Simulation summary

1. electron-impact dissociative attachment of BClBr2 gas forming BBr2 and Cl⁻: r2SCAN-D4//ωB97X-D3(BJ) (remark: not checked against measurements) thermochemical threshold energy at 0 K 1.32 eV
2. the gas-phase dissociative electron attachment e⁻ + Hdmpd → (CH3)2CCHC(CH2)2 + H⁻, parent molecule: 2,4-dimethyl-1,3-pentadiene: r2SCAN-D4//ωB97X-D3(BJ) (remark: not checked against measurements) thermochemical threshold energy at 0 K 2.83 eV
3. gas-phase DEA channel BCl3(NH3) + e⁻ → BCl3⁻ + NH3: CCSD(T)//ωB97X-D3(BJ) (remark: not checked against measurements) thermochemical threshold energy at 0 K 0.49 eV
4. dissociative electron attachment to gas-phase GeH2(C2H4) yielding GeH(C2H4)⁻ + H: ωB97M-V//ωB97X-D3(BJ) (remark: not checked against measurements) thermochemical threshold energy at 0 K 1.32 eV